Calculations on Li2Mn3F12 [P312] with r2SCAN+U, with faces that a learned potential relaxed and DFT didn't yield a 5 nm particle formation energy from slabs optimized with a machine learning potential rather than DFT of -2.763 eV per atom.